| crystal | theory | remark | d_min(N-N) [Å] | minimum N-Ti distance [Å] | d_min(Ti-Ti) [Å] |
|---|---|---|---|---|---|
| Σ9 (771)/(-5-57)[1-10] asymmetric tilt grain boundary in rock-salt TiN | r2SCAN meta-GGA | a lower structure may exist | 2.72 | 1.89 | 2.75 |